Computed values

With r2SCAN+rVV10, we obtain for LaYSe3 (space group Pnma) a formation energy of -2.29 eV per atom.
With r²SCAN, we obtain for SrCuZn (space group C2/m) a formation energy of -0.14 eV per atom.
Calculations on SrRu2Sn3 (space group Cmcm) with r²SCAN yield a formation energy of -0.26 eV per atom.
Calculations on Cu3Ag5 (space group P4mm) with r²SCAN yield a formation energy of 0.07 eV per atom.
Calculations on Ti3ON (space group R3c) with r²SCAN yield a formation energy of -1.95 eV per atom.
Calculations on MnBe2 (space group P6_3/mmc) with r²SCAN yield a formation energy of -0.24 eV per atom.
With r²SCAN, we obtain for LaHfPd6 (space group P4/mmm) a formation energy of -0.85 eV per atom.
Calculations on Ba6Ti5S15F (space group C222_1) with r²SCAN yield a formation energy of -2.12 eV per atom.
With r2SCAN+rVV10, we obtain for C10H10ClNO4 (space group P2_1/m) a formation energy of -0.38 eV per atom.
With r2SCAN+U, we obtain for YRhNpO6 (space group P-31c) a formation energy of -2.72 eV per atom.
With r²SCAN, we obtain for LaAgAu2 (space group Fm-3m) a formation energy of -0.62 eV per atom.
With r²SCAN, we obtain for Ba4AgGe (space group C2/c) a formation energy of -0.34 eV per atom.
With r²SCAN, we obtain for Ti6IrIn (space group Pm-3) a formation energy of -0.36 eV per atom.
With r²SCAN, we obtain for Ni6As (space group P4/mmm) a formation energy of -0.03 eV per atom.
Calculations on Cs3DyEr2Se6 (space group C2/m) with r2SCAN+rVV10 yield a formation energy of -2.04 eV per atom.
Calculations on C6H5O3PSn (space group Cc) with r2SCAN+rVV10 yield a formation energy of -0.61 eV per atom.
With r2SCAN+U, we obtain for Li3Ni(AsO4)(CO3) (space group P21/m) a formation energy of -1.85 eV per atom.
With r2SCAN+rVV10, we obtain for C8H5FeNO2 (space group P212121) a formation energy of -0.14 eV per atom.
With r2SCAN+rVV10, we obtain for La4GeAs2S (space group P2/m) a formation energy of -1.78 eV per atom.
Calculations on Hf3NbS8 (space group R-3m) with r2SCAN+rVV10 yield a formation energy of -1.61 eV per atom.
Calculations on Ca2Ru7B8 (space group P4_2/m) with r²SCAN yield a formation energy of -0.46 eV per atom.
With r2SCAN+U, we obtain for La2CoHfO6 (space group P2_1/c) a formation energy of -3.36 eV per atom.
Calculations on Zr3Rh2IrAl3 (space group P-62m) with r²SCAN yield a formation energy of -0.94 eV per atom.
With r²SCAN, we obtain for CmF3 (space group P6_3/mmc) a formation energy of -4.24 eV per atom.
With r²SCAN, we obtain for Ca2Cu4Ga3Ge (space group P-4m2) a formation energy of -0.33 eV per atom.
Calculations on Ir2SnSb (space group Pmc21) with r²SCAN yield a formation energy of -0.27 eV per atom.
With r2SCAN+rVV10, we obtain for Tl3NpPu2Te6 (space group C2/m) a formation energy of -1.04 eV per atom.
Calculations on TlRuH2Cl8 (space group P-1) with r2SCAN+rVV10 yield a formation energy of -0.80 eV per atom.
With r2SCAN+rVV10, we obtain for C15H16N2O3 (space group P-1) a formation energy of -0.22 eV per atom.
Calculations on FeOF (space group P4_2/m) with r2SCAN+U yield a formation energy of -2.12 eV per atom.
With r²SCAN, we obtain for Ag5SF5 (space group C2/m) a formation energy of -1.04 eV per atom.
Calculations on Sr5Al5Sn (space group P-6m2) with r²SCAN yield a formation energy of -0.42 eV per atom.